Task: estimate the r²SCAN result for an In atom (bonded to 5 O; to 6 O without the defect; 2.54 Å from the defect) at an O vacancy holding one H (charge +1; as H on metal; the missing O was bonded to 2 In and 2 Zn; nearest metals Zn at 1.7 Å, In at 2.5 Å, In at 2.7 Å, Zn at 2.8 Å and Ga at 3.1 Å) in amorphous mixed oxide of indium, gallium and zinc in the atomic proportions 5:1:3 (remark: such values missed their lab check, which had only other elements; a learned potential made the glass; includes a lasting rearrangement of the glass).
Answer: ¹¹⁵In quadrupolar coupling constant C_Q 231 MHz and quadrupole asymmetry parameter η 0.55

Task: estimate the ωB97X-D3(BJ) result for gaseous SiF2I⁺ (singlet, cation of: difluoroiodosilyl radical).
Answer: Si–F distance (center to ligand) 1.540 Å, distance between Si and I 2.275 Å, fluorine–silicon–fluorine angle 113 ° and F–Si–I angle 123 °

Task: estimate the rev-vdW-DF2 result for cyclo-C(C)CHCHCHCH_ads at the Ru(0001) surface.
Answer: smallest bond length between C of the adsorbate and Ru of the surface 2.02 Å and longest C-C bond length in the adsorbate 1.50 Å

Q: What does r²SCAN on HSE06 geometries give for a C substitutional on La (C_La) in hexagonal lanthanum(III) oxide (charge +3, spin 1, about C1 symmetry, nucleus: C with 3 O at 1.28 to 1.31 Å and 2 La at 3.10 to 3.21 Å, part of the defect, 3.82 Å from the atom with the most spin) (remark: a lower, rearranged state exists; not fully relaxed; in a test radical the isotropic part was over 25% off the all-electron value)?
A: The ¹³C isotropic hyperfine parameter a_iso is -2.72 MHz and the b(¹³C) (where A∥ = a + 2b) is 0.38 MHz.

Task: estimate the transition-state theory on HSE06-D3(BJ)//r²SCAN+rVV10 result for tricarbonyl(1,3-cyclohexadiene)ruthenium adsorbed on amorphous MoO3 with 4.1 OH/nm² (model of the native oxide on Mo) (in-plane cell area 1.46 nm²) (remark: not checked against measurements; an electron probably moves on adsorption; one patch of a glass that a learned potential made).
Answer: Arrhenius Ea for molecular desorption at 250 °C 0.78 eV, log10 of the molecular desorption rate constant in s⁻¹ at 150 °C 8.9, log10 of the molecular desorption rate constant in s⁻¹ at 250 °C 10.7, log10 of the molecular desorption rate constant in s⁻¹ at 350 °C 11.9 and log10 of the molecular desorption rate constant in s⁻¹ at 450 °C 12.7

Task: estimate the RPBE result for an ordinary Si-Si bond close to the interface of SiO2 with Si0.5Ge0.5(001) coherently strained to Si (1.6 Å into the Si0.5Ge0.5 from interface 1, total charge 0, reaction: among the atoms of Si-Si + H2O, a step that breaks Si-Si and O-H and forms Si-O, Si-H and Si-O) (remark: one path at one site in one model; not checked against measurements).
Answer: energy change from the isolated neutral site and gaseous H2O to the initial state 0.36 eV and EFS relative to neutral site + H2O(g) 0.80 eV

Task: estimate the ωB97M-V/SMD//B3LYP-D4 with no outer waters result for the aqueous conversion of [Cd(C3H2O4)(H2O)6] (distorted capped trigonal prismatic, singlet, ligand bound by 1 carboxyl O) to [Cd(C3H2O4)(H2O)5] (octahedral, singlet, ligand bound by 1 carboxyl O) (balanced by liquid water; ligand, in any protonation state: malonate) (remark: not checked against measurements).
Answer: standard-state Gibbs free energy change (25 °C) -8.3 kJ mol⁻¹

Task: estimate the DD-RSH-CAM result for an Ir substitutional on Zr (Ir_Zr) in t-zirconium oxide (remark: a further charge may be stable).
Answer: most positive stable charge state 7 e and lowest charge state that is stable -3 e

Task: estimate the DD-RSH-CAM result for a Ti substitutional on Te (Ti_Te) in paratellurite (tellurium dioxide) (remark: this charge state isn't settled).
Answer: minimum Ti–O interatomic distance in charge state +3 1.67 Å, displacement of Ti from the lattice site in charge state +3 0.97 Å, minimum Ti–O interatomic distance in charge state 0 1.72 Å, displacement of Ti from the lattice site in charge state 0 0.31 Å, minimum Ti–O interatomic distance in charge state -2 1.77 Å and displacement of Ti from the lattice site in charge state -2 0.47 Å

Q: What does r²SCAN give for an O atom (bonded to 1 Ga and 2 Zn; to 1 Ga and 3 Zn without the defect; 3.20 Å from the defect) at an O vacancy holding two H (charge 0; as two H on metals; the missing O was bonded to 2 Ga and 1 Zn; nearest metals Zn at 1.7 Å, Ga at 2.0 Å, Ga at 2.7 Å, Zn at 2.8 Å and Zn at 3.5 Å) in InGaZnO4 (amorphous, low density, 5.24 g/cm³) (remark: such values missed their lab check; a learned potential made the glass; includes a lasting rearrangement of the glass)?
A: The C_Q(¹⁷O) is 4.34 MHz and the quadrupole asymmetry parameter η is 0.35.

Task: estimate the HSE06-D3(BJ)//r²SCAN+rVV10 result for the ligand transfer F* + Hacac → acac* + HF, which hands acac to a top Si atom (originally bonded to 3 O and 1 F) on α-cristobalite SiO2(101) at a surface fluorine density of 4.9 nm⁻² (1.63 nm² slab cell) (remark: not checked against measurements).
Answer: adsorption energy before reaction (negative if bound) -0.52 eV, reaction energy from the separated reactants to the adsorbed products, before desorption 0.31 eV and reaction energy from the separated reactants to the separated products, in the surface's lowest form found 0.40 eV

Q: What does RPBE//PBE0-D3(BJ) give for the gas-phase reaction SiH3I → SiH2 + HI (remark: the same calculation in ωB97M-V missed its lab check on main-group barriers; the saddle lies below the separated products)?
A: The activation enthalpy of an individual reaction step at 298 K is 261.9 kJ mol⁻¹.